Q: What does GGA-PBEsol give for Co11Pd3 (P3m1, No. 156) (+2.4% biaxial strain parallel to (0001), zero out-of-plane strain) (remark: doubtful)?
A: The strain energy per atom is 20.79 meV atom⁻¹.

Task: estimate the PBE0@PBE result for GeSi5 (Imm2).
Answer: calculated min. direct gap 2.213 eV

Task: estimate the PET-MAD-S 1.6 (machine-learned potential) result for Si7C (P3m1, No. 156) (+1.6% [11-20] uniaxial strain).
Answer: V/N 17.8 Å3/atom

Task: estimate the GGA-PBEsol result for Cu3Sn (P6_3/mmc, No. 194).
Answer: density ρ 9.284 g cm⁻³, mean nearest-neighbour distance 2.601 angstrom, lattice constant a 5.492 angstrom, lattice parameter c 4.236 angstrom and shortest Sn nearest-neighbor distance 2.710 angstrom
When Cu3Sn (orthorhombic Cu3Ti type, Pmmn) is measured, the density is 8.9 g/cm³.

Task: estimate the LDA result for cubic perovskite CsCdF3 (biaxial ε∥ = -1.6%, (001) plane).
Answer: strain energy per atom 4.382 meV atom⁻¹ and average in-plane normal stress (+ tensile, − compressive) -2.690 GPa

Q: What does rev-vdW-DF2 give for Sn8S3Se3Te2 (Pm, No. 6) (+3% [100] uniaxial strain)?
A: The maximum distance from Se to its first-shell neighbors is 2.812 angstrom and the mean transverse strain ε_trans is -0.868 %.

Task: estimate the GGA-PBEsol result for cubic SrHfO3 (remark: doubtful).
Answer: lowest zone-center optical phonon frequency (negative if imaginary) -33.84 1/cm

Q: What does PBE+D3(BJ) give for Na2BaNBr (P4/mmm, No. 123) (+3% biaxial strain parallel to (110), zero out-of-plane strain)?
A: The density of states within about 0.2 eV of the Fermi energy is 0.276 states/eV per atom.

Task: estimate the LDA result for Mo2Se3Te (P3m1, No. 156) (+0.75% [0001] uniaxial strain).
Answer: V/N 20.8 Å3/atom

Task: estimate the PBE+D3(BJ) result for Zn2Cl3Br (P3m1, No. 156).
Answer: lowest zone-center optical phonon frequency (negative if imaginary) 18.70 1/cm and average high-frequency dielectric constant 3.800

Q: What does GGA-PBEsol give for LaIr3B2 (P6/mmm, No. 191)?
A: The density of states within about 0.2 eV of the Fermi energy is 0.406 states/eV per atom.

Q: What does EAM (force field) give for Fe2Ni (P-3m1, No. 164) (biaxial ε∥ = -1%, (0001) plane)?
A: The V/N is 11.3 Å3/atom.

Task: estimate the PET-OMat-S (machine-learned potential) result for InAlN2 (I-42d).
Answer: V/N 13.1 Å3/atom

Q: What does PET-OMAD-S (machine-learned potential) give for Sn4GeSeTe4 (R3m, No. 160) (biaxial ε∥ = -1.2%, (0001) plane)?
A: The strain energy per atom is 1.329 meV atom⁻¹ and the average in-plane normal stress (+ tensile, − compressive) is -0.594 GPa.

Task: estimate the LAK result for InSbPAs (Pmm2, No. 25).
Answer: density of states within about 0.2 eV of the Fermi energy 0.246 states/eV per atom and Fermi-surface average of vF 7.345 10⁵ m/s

Task: estimate the GGA-PBEsol result for hcp Fe (P6_3/mmc, No. 194).
Answer: lowest zone-center optical phonon frequency (negative if imaginary) 246.3 1/cm

Q: What does SCAN give for In2Ga2AlP5 (R3m, No. 160) (at p = 1.5 GPa)?
A: The electron effective mass is 0.13 mₑ.

Q: What does r²SCAN give for TaNbC2 (P-6m2, No. 187) (ordered, space group P-6m2, 33% unlike pairs) (remark: doubtful)?
A: The density of states within about 0.4 eV of the Fermi energy is 0.430 states/eV per atom.

Q: What does GGA-PBE give for K2SnWO6 (P4/mmm, No. 123)?
A: The density of states within about 0.2 eV of the Fermi energy is 0.086 states/eV per atom.

Task: estimate the GGA-PBE result for HfZrTa2Si4 (Pm, No. 6).
Answer: density of states within about 0.2 eV of the Fermi energy 0.412 states/eV per atom

Q: What does GGA-PBE give for Ruddlesden-Popper Ba2PbO4?
A: The average high-frequency dielectric constant is 5.195 and the long-wavelength refractive index n∞ averaged over polarisation directions is 2.279.

Task: estimate the CHGNet 0.3.0 (machine-learned potential) result for MgZnO2 (R-3m) (-1% biaxial strain in the (0001) plane).
Answer: strain energy per atom 1.780 meV atom⁻¹ and average in-plane normal stress (+ tensile, − compressive) -2.880 GPa

Q: What does SevenNet-0 (machine-learned potential) give for BaSO4 (Cmcm, No. 63)?
A: The E_f is -2.27 eV per atom.
Measurements on BaSO4 (barite, Pnma) find a formation enthalpy of -2.531 eV/atom (298 K).

Task: estimate the GGA-PBEsol result for IrCu2Al (R3m) (at 5 GPa).
Answer: density of states within about 0.2 eV of the Fermi energy 0.441 states/eV per atom